Calculated properties

TaNbRu3 [Cmcm] was studied in GGA-PBEsol, where its volume per atom equals 15 Å³ per atom.
Within HSEsol, AuPdCuSn [I-4m2] is found to have a volume per atom of 16 Å³ per atom.
Within GGA-PBEsol, Sc2SbBi [P6_3/mmc] (biaxial ε_∥ = +1.5%, (0001) plane) is found to have a volume per atom of 26 Å³ per atom.
the potassium lithium zirconium selenide K2Li2ZrSe4 [C2/m] was studied in r2SCAN meta-GGA, where its volume per atom equals 24 Å³ per atom.
Within AM05, the copper zinc titanium sulfide Cu2ZnTiS4 [I-42m] is found to have a volume per atom of 19 Å³ per atom.
the rubidium calcium cadmium oxide Rb2CaCd2O4 [C2/m] was studied in MACE-MPA-0+D3(BJ) (machine-learned potential), where its volume per atom equals 19 Å³ per atom.
Within GGA-PBEsol, intermetallic Zn5Ag [P4/mmm] is found to have a volume per atom of 14 Å³ per atom.
the magnesium cadmium rhodium germanide MgCdRh2Ge [Cm] was studied in N12, where its volume per atom equals 17 Å³ per atom.
Within GGA-PBEsol, the cesium silver gold telluride Cs2AgAuTe2 [P-6m2] (uniaxial strain ∥ [0001]: +1%) is found to have a volume per atom of 36 Å³ per atom.
RaTe3 [P-421m] was studied in mBEEF, where its volume per atom equals 39 Å³ per atom.
BeZnCd2Se4 [P-42m] was studied in GGA-PBEsol, where its volume per atom equals 23 Å³ per atom.
Within SevenNet-l3i5 (machine-learned potential), the sodium aluminum tin sulfide NaAlSnS4 [I-4] is found to have a volume per atom of 27 Å³ per atom.